DFT results

At the HSE level, substitutional vanadium on the zirconium site (site 1 of 2) in AlInZr2 (space group I-4m2) (on 1 of 18 sublattice sites) shows a DOS within ~0.4 eV of EF of 0.380 states/eV per atom. At the r2SCAN+rVV10 level, CdTi2C MAX phase shows a DOS within ~0.4 eV of EF of 0.597 states/eV per atom.